Relaxed structures from a DFT study of CH3CHI adsorbed on Rh(111) precovered with 2.5 Me-amd per nm²

They can include metastable forms and reference structures, such as a clean host or a free molecule. Learned potentials proposed many of the starting structures, and made any amorphous part.

A slab (C18H40IN8Rh100), relaxed in rev-vdW-DF2 with the first 50 atoms held:
167
Lattice="13.4753 0 0 -6.7377 11.67 0 0 0 25" pbc="T T F"
Rh 0 1.556 6
Rh 2.695 1.556 6
Rh 5.39 1.556 6
Rh 8.085 1.556 6
Rh 10.78 1.556 6
Rh -1.347 3.89 6
Rh 1.348 3.89 6
Rh 4.043 3.89 6
Rh 6.738 3.89 6
Rh 9.433 3.89 6
Rh -2.695 6.224 6
Rh 0 6.224 6
Rh 2.695 6.224 6
Rh 5.39 6.224 6
Rh 8.085 6.224 6
Rh -4.043 8.558 6
Rh -1.347 8.558 6
Rh 1.348 8.558 6
Rh 4.043 8.558 6
Rh 6.738 8.558 6
Rh -5.39 10.892 6
Rh -2.695 10.892 6
Rh 0 10.892 6
Rh 2.695 10.892 6
Rh 5.39 10.892 6
Rh 1.348 0.778 8.2
Rh 4.043 0.778 8.2
Rh 6.738 0.778 8.2
Rh 9.433 0.778 8.2
Rh 12.128 0.778 8.2
Rh 0 3.112 8.2
Rh 2.695 3.112 8.2
Rh 5.39 3.112 8.2
Rh 8.085 3.112 8.2
Rh 10.78 3.112 8.2
Rh -1.347 5.446 8.2
Rh 1.348 5.446 8.2
Rh 4.043 5.446 8.2
Rh 6.738 5.446 8.2
Rh 9.433 5.446 8.2
Rh -2.695 7.78 8.2
Rh 0 7.78 8.2
Rh 2.695 7.78 8.2
Rh 5.39 7.78 8.2
Rh 8.085 7.78 8.2
Rh -4.043 10.114 8.2
Rh -1.347 10.114 8.2
Rh 1.348 10.114 8.2
Rh 4.043 10.114 8.2
Rh 6.738 10.114 8.2
Rh 8.085 0.002 10.338
Rh 10.784 0.001 10.338
Rh -0.002 4.667 10.345
Rh 5.388 4.666 10.338
Rh 2.677 -0.001 10.396
Rh 5.379 0.013 10.358
Rh -1.325 2.324 10.379
Rh 1.343 2.321 10.403
Rh 4.039 2.329 10.366
Rh 6.731 2.334 10.353
Rh 9.438 2.354 10.376
Rh 2.693 4.678 10.376
Rh 8.092 4.666 10.367
Rh 10.767 4.671 10.414
Rh -1.355 7.003 10.382
Rh 1.355 6.989 10.377
Rh 4.046 7.002 10.37
Rh 6.758 6.992 10.366
Rh 9.442 6.979 10.425
Rh -5.384 9.337 10.366
Rh -2.685 9.334 10.368
Rh -0.002 9.331 10.362
Rh 2.707 9.324 10.368
Rh 5.38 9.323 10.368
Rh 6.741 11.661 10.369
Rh 8.085 1.54 12.5
Rh 10.777 1.544 12.505
Rh -1.337 3.87 12.5
Rh 1.333 3.9 12.515
Rh 4.045 3.908 12.505
Rh 6.716 3.887 12.484
Rh 0.017 6.223 12.512
Rh 5.395 6.208 12.489
Rh 6.731 8.542 12.492
Rh -4.054 8.56 12.509
Rh 1.339 8.582 12.502
Rh -2.694 10.9 12.5
Rh 0.021 10.915 12.493
Rh 2.689 10.906 12.508
Rh 5.357 10.879 12.494
Rh 2.722 1.567 12.598
Rh 9.415 3.887 12.642
Rh 8.087 6.201 12.648
Rh -1.331 8.613 12.605
Rh 4.03 8.557 12.636
Rh -5.396 10.861 12.624
Rh -0.005 1.511 12.681
Rh 5.418 1.578 12.684
Rh 2.696 6.237 12.651
Rh -2.631 6.274 12.696
N -1.322 8.652 14.643
N 0.04 1.169 14.719
C 5.445 1.71 14.696
N 9.107 3.895 14.683
N 7.947 5.918 14.68
N -1.971 6.423 14.681
N 2.753 6.436 14.69
N 3.91 8.46 14.676
H -4.474 9.011 14.73
H -0.336 10.492 14.675
N -5.624 10.769 14.66
H 10.284 2.172 14.771
H -1.962 4.355 14.805
H 1.49 4.777 14.797
H 6.865 7.703 14.794
H 4.716 10.39 14.755
H -0.353 3.186 14.912
H 5.489 3.853 15.078
H 5.788 0.776 15.161
I 3.246 1.631 15.187
H 7.039 3 15.204
C 0.504 0.077 15.338
C 8.445 4.861 15.33
C 3.353 7.44 15.336
C -1.641 7.558 15.32
C 9.591 2.734 15.42
C 5.967 2.919 15.424
C 7.067 6.816 15.415
C 4.466 9.566 15.446
C -4.846 9.798 15.415
C -0.879 9.827 15.374
C -1.855 5.213 15.479
C 2.081 5.411 15.479
C -0.318 2.303 15.559
H 6.086 6.341 15.624
H 8.775 2.034 15.686
H -1.722 10.405 15.798
H -3.967 10.278 15.886
H 12.171 2.189 16.039
H 2.793 4.744 16
H -0.871 5.149 15.976
H 5.398 9.282 15.968
H 1.385 5.846 16.22
H 8.046 9.291 16.2
H -0.17 9.572 16.181
H 3.747 9.966 16.185
H 0.436 2.494 16.346
H 10.138 3.005 16.34
H -2.639 5.123 16.25
H 7.506 7.157 16.369
H 5.837 2.836 16.52
C 8.221 4.782 16.828
C -1.611 7.587 16.835
C -6.398 11.633 16.84
C 3.388 7.427 16.85
H 7.155 4.911 17.064
H 6.983 10.586 17.147
H 12.921 0.498 17.179
H 3.416 6.403 17.238
H -0.596 7.394 17.223
H 4.264 7.96 17.235
H -1.926 8.569 17.207
H 8.542 3.828 17.252
H 8.765 5.591 17.343
H -2.277 6.83 17.262
H 2.491 7.917 17.269
H 1.211 0.385 17.37

A slab (C18H40IN8Rh100), relaxed in rev-vdW-DF2 with the first 50 atoms held:
167
Lattice="13.4753 0 0 -6.7377 11.67 0 0 0 25" pbc="T T F"
Rh 0 1.556 6
Rh 2.695 1.556 6
Rh 5.39 1.556 6
Rh 8.085 1.556 6
Rh 10.78 1.556 6
Rh -1.347 3.89 6
Rh 1.348 3.89 6
Rh 4.043 3.89 6
Rh 6.738 3.89 6
Rh 9.433 3.89 6
Rh -2.695 6.224 6
Rh 0 6.224 6
Rh 2.695 6.224 6
Rh 5.39 6.224 6
Rh 8.085 6.224 6
Rh -4.043 8.558 6
Rh -1.347 8.558 6
Rh 1.348 8.558 6
Rh 4.043 8.558 6
Rh 6.738 8.558 6
Rh -5.39 10.892 6
Rh -2.695 10.892 6
Rh 0 10.892 6
Rh 2.695 10.892 6
Rh 5.39 10.892 6
Rh 1.348 0.778 8.2
Rh 4.043 0.778 8.2
Rh 6.738 0.778 8.2
Rh 9.433 0.778 8.2
Rh 12.128 0.778 8.2
Rh 0 3.112 8.2
Rh 2.695 3.112 8.2
Rh 5.39 3.112 8.2
Rh 8.085 3.112 8.2
Rh 10.78 3.112 8.2
Rh -1.347 5.446 8.2
Rh 1.348 5.446 8.2
Rh 4.043 5.446 8.2
Rh 6.738 5.446 8.2
Rh 9.433 5.446 8.2
Rh -2.695 7.78 8.2
Rh 0 7.78 8.2
Rh 2.695 7.78 8.2
Rh 5.39 7.78 8.2
Rh 8.085 7.78 8.2
Rh -4.043 10.114 8.2
Rh -1.347 10.114 8.2
Rh 1.348 10.114 8.2
Rh 4.043 10.114 8.2
Rh 6.738 10.114 8.2
Rh 8.088 0.003 10.335
Rh 5.386 4.665 10.338
Rh 4.049 11.668 10.337
Rh 2.678 -0.001 10.394
Rh 5.38 0.014 10.357
Rh -1.319 2.321 10.378
Rh 1.347 2.321 10.41
Rh 4.04 2.329 10.367
Rh 6.733 2.335 10.354
Rh 9.44 2.352 10.375
Rh 0.002 4.67 10.356
Rh 2.69 4.676 10.379
Rh 8.092 4.665 10.367
Rh 10.769 4.665 10.394
Rh -1.353 7.004 10.372
Rh 1.338 6.977 10.416
Rh 4.039 7 10.371
Rh 6.755 6.99 10.366
Rh 9.439 6.98 10.421
Rh -5.386 9.336 10.361
Rh -2.685 9.338 10.366
Rh 0.005 9.335 10.351
Rh 2.704 9.319 10.367
Rh 5.379 9.32 10.368
Rh -6.732 11.659 10.369
Rh 8.093 1.544 12.501
Rh 10.782 1.538 12.503
Rh -1.338 3.844 12.482
Rh 1.333 3.899 12.518
Rh 4.046 3.907 12.503
Rh 6.721 3.891 12.485
Rh 5.392 6.208 12.489
Rh 6.732 8.54 12.49
Rh -4.048 8.556 12.507
Rh 1.345 8.591 12.504
Rh -2.691 10.903 12.498
Rh 0.029 10.925 12.489
Rh 2.693 10.907 12.507
Rh 5.362 10.876 12.493
Rh 2.727 1.569 12.609
Rh 9.419 3.889 12.64
Rh -0.031 6.239 12.616
Rh -2.651 6.28 12.625
Rh -1.322 8.636 12.583
Rh 4.032 8.559 12.634
Rh -5.387 10.851 12.619
Rh 0.002 1.497 12.699
Rh 5.428 1.583 12.677
Rh 2.69 6.237 12.655
Rh 8.089 6.201 12.652
N -1.428 6.336 14.464
H -1.639 4.26 14.592
N -1.16 8.627 14.608
N 0.095 1.126 14.735
C 5.497 1.705 14.689
N 9.192 3.935 14.691
N 7.976 5.925 14.688
N 2.818 6.411 14.694
N 3.904 8.473 14.675
H -4.487 8.931 14.711
H 4.643 10.431 14.749
H -0.187 10.462 14.714
N -5.606 10.71 14.654
H 10.374 2.214 14.767
H 1.673 4.673 14.814
H 6.815 7.662 14.804
H -0.007 3.165 14.973
H 5.876 0.78 15.142
H 5.502 3.849 15.075
I 3.306 1.549 15.199
H 7.072 3.029 15.183
C -1.34 7.481 15.218
C 0.539 0.02 15.342
C 8.512 4.887 15.34
C -1.525 5.125 15.268
C 3.392 7.433 15.337
C -0.858 9.841 15.344
C 9.699 2.785 15.429
C 6.003 2.925 15.415
C 7.042 6.775 15.417
C 4.427 9.598 15.44
C -4.846 9.72 15.401
C 2.238 5.337 15.488
H -1.768 10.434 15.545
C -0.172 2.275 15.586
H 6.08 6.254 15.597
H 8.891 2.089 15.728
H -0.624 4.972 15.884
H -2.413 5.128 15.917
H -3.959 10.181 15.877
H -1.208 2.3 15.963
H 3.005 4.712 15.982
H 5.374 9.345 15.953
H 8.037 9.217 16.182
H 3.702 9.972 16.186
H 10.272 3.068 16.33
H 1.538 5.718 16.256
H -0.32 9.645 16.285
H 0.519 2.334 16.446
H 7.444 7.121 16.386
H 5.887 2.837 16.512
C -1.474 7.4 16.719
C 8.314 4.811 16.842
C -6.368 11.559 16.843
C 3.448 7.408 16.851
H -2.371 6.822 16.985
H 7.248 4.896 17.096
H 6.966 10.51 17.129
H 12.971 0.454 17.189
H 3.576 6.384 17.224
H -0.615 6.888 17.182
H 4.276 8.014 17.234
H -1.573 8.391 17.17
H 8.683 3.875 17.268
H 8.832 5.646 17.343
H 2.514 7.805 17.286
H 1.256 0.26 17.385

A slab (C18H40IN8Rh100), relaxed in rev-vdW-DF2 with the first 50 atoms held:
167
Lattice="13.4753 0 0 -6.7377 11.67 0 0 0 25" pbc="T T F"
Rh 0 1.556 6
Rh 2.695 1.556 6
Rh 5.39 1.556 6
Rh 8.085 1.556 6
Rh 10.78 1.556 6
Rh -1.347 3.89 6
Rh 1.348 3.89 6
Rh 4.043 3.89 6
Rh 6.738 3.89 6
Rh 9.433 3.89 6
Rh -2.695 6.224 6
Rh 0 6.224 6
Rh 2.695 6.224 6
Rh 5.39 6.224 6
Rh 8.085 6.224 6
Rh -4.043 8.558 6
Rh -1.347 8.558 6
Rh 1.348 8.558 6
Rh 4.043 8.558 6
Rh 6.738 8.558 6
Rh -5.39 10.892 6
Rh -2.695 10.892 6
Rh 0 10.892 6
Rh 2.695 10.892 6
Rh 5.39 10.892 6
Rh 1.348 0.778 8.2
Rh 4.043 0.778 8.2
Rh 6.738 0.778 8.2
Rh 9.433 0.778 8.2
Rh 12.128 0.778 8.2
Rh 0 3.112 8.2
Rh 2.695 3.112 8.2
Rh 5.39 3.112 8.2
Rh 8.085 3.112 8.2
Rh 10.78 3.112 8.2
Rh -1.347 5.446 8.2
Rh 1.348 5.446 8.2
Rh 4.043 5.446 8.2
Rh 6.738 5.446 8.2
Rh 9.433 5.446 8.2
Rh -2.695 7.78 8.2
Rh 0 7.78 8.2
Rh 2.695 7.78 8.2
Rh 5.39 7.78 8.2
Rh 8.085 7.78 8.2
Rh -4.043 10.114 8.2
Rh -1.347 10.114 8.2
Rh 1.348 10.114 8.2
Rh 4.043 10.114 8.2
Rh 6.738 10.114 8.2
Rh -2.691 4.665 10.339
Rh 5.387 4.674 10.338
Rh 8.086 4.665 10.337
Rh -4.04 7.002 10.344
Rh -1.349 7.005 10.347
Rh 1.365 11.661 10.348
Rh 6.741 11.659 10.349
Rh 5.383 0.012 10.358
Rh 1.361 2.336 10.368
Rh 4.046 2.334 10.361
Rh 6.734 2.324 10.351
Rh 9.447 2.322 10.361
Rh 12.118 2.327 10.371
Rh 0 4.682 10.369
Rh 2.695 4.683 10.362
Rh 1.357 6.999 10.396
Rh 4.04 7.014 10.38
Rh 6.736 7.02 10.361
Rh -5.371 9.332 10.403
Rh -2.682 9.337 10.379
Rh -0.01 9.329 10.379
Rh 2.715 9.344 10.418
Rh 5.388 9.326 10.43
Rh 4.071 11.648 10.433
Rh -4.058 11.663 10.408
Rh -0.002 1.606 12.483
Rh 8.058 1.583 12.485
Rh -1.363 3.891 12.498
Rh 1.328 3.916 12.506
Rh 4.058 3.908 12.489
Rh 6.744 3.913 12.493
Rh 9.423 3.904 12.504
Rh 5.399 6.206 12.498
Rh 8.076 6.187 12.496
Rh 1.343 8.587 12.492
Rh -2.679 10.932 12.513
Rh -0.013 10.932 12.492
Rh 2.716 1.581 12.629
Rh 10.748 1.567 12.645
Rh -2.736 6.18 12.564
Rh -0.041 6.206 12.607
Rh 2.697 6.215 12.626
Rh -4.034 8.533 12.583
Rh 6.778 8.518 12.61
Rh -5.404 10.938 12.601
Rh 2.671 10.934 12.64
Rh 5.436 10.899 12.612
Rh 5.422 1.605 12.696
Rh 4.021 8.541 12.711
Rh -1.318 8.637 12.762
N -0.804 7.181 14.225
N -2.818 8.326 14.217
C -2.253 6.984 14.403
N 6.86 10.909 14.433
H -0.199 1.334 14.554
N 7.003 8.605 14.638
N 2.274 11.411 14.619
N 10.447 1.563 14.683
C 5.561 1.681 14.669
H 1.764 4.381 14.711
N 2.879 6.156 14.659
H 6.95 6.524 14.793
N 3.841 8.276 14.775
H -1.64 3.111 14.879
H 1.511 9.511 14.939
H 0.277 10.776 15.016
H 5.887 0.734 15.124
H 5.532 3.815 15.121
H -3.438 10.133 15.077
H 4.45 10.247 15.064
C -0.086 0.453 15.222
I 3.26 1.412 15.218
H 1.03 7.53 15.166
C 7.087 9.79 15.201
C 9.523 0.792 15.266
H 7.11 3.021 15.253
C 1.328 10.536 15.288
C 10.989 2.681 15.441
C 2.396 4.99 15.383
C 3.428 7.147 15.364
C -0.021 7.403 15.44
C 7.139 7.397 15.44
C -2.961 9.195 15.385
C 6.029 2.887 15.451
H 9.75 5.88 15.525
H 10.243 3.484 15.568
C -2.677 6.191 15.617
H 3.218 4.338 15.725
H -2.06 5.286 15.678
C 4.212 9.367 15.668
H 12.456 0.38 15.805
H -1.985 9.442 15.84
H 0.752 0.683 15.899
H 8.15 7.29 15.865
H -0.369 8.292 15.995
H -0.109 6.527 16.106
H -3.585 8.705 16.152
H 1.776 5.261 16.256
H 6.404 7.373 16.265
H 5.084 9.113 16.287
H 11.363 2.377 16.437
H 3.392 9.627 16.358
H 1.418 10.547 16.387
H 5.889 2.766 16.542
H -2.55 6.756 16.561
C 9.049 1.114 16.67
C 7.422 9.961 16.663
H 7.985 0.882 16.786
H -5.173 10.614 16.772
H 9.181 2.176 16.9
C 3.532 6.979 16.868
H 3.827 5.953 17.12
H 7.643 9.004 17.146
H 6.598 10.441 17.212
H 4.258 7.662 17.315
H 9.607 0.535 17.427
H 2.558 7.167 17.353
